Computed values

Compound	Symmetry	Case	Functional	Remark	Initial-state shift in O 1s core-electron binding energy (ΔCEBE) from its perfect-crystal value, for a single atom 2.9 Å from the defect center [eV]	Initial-state shift in O 1s core-electron binding energy (ΔCEBE) from its perfect-crystal value, for a single atom 3.2 Å from the defect center [eV]	Initial-state shift in O 1s core-electron binding energy (ΔCEBE) from its perfect-crystal value, for a single atom 3.3 Å from the defect center [eV]	Initial-state shift in O 1s core-electron binding energy (ΔCEBE) from its perfect-crystal value, for a single atom 3.7 Å from the defect center [eV]	Mean initial-state O 1s binding energy shift of 2 atoms at 3.8 Å from the defect centre, relative to the pristine crystal [eV]	Initial-state shift in O 1s core-electron binding energy (ΔCEBE) from its perfect-crystal value, for a single atom 4.0 Å from the defect center [eV]
hafnium zirconate	Pc	nearest-neighbor Mg_Hf–La_Hf pair, polar orthorhombic phase, alternating Hf/Zr (001) layers, charge state -1	r²SCAN	such values missed their lab check	2.42	-0.41	-0.26	-0.04	-0.43	-0.26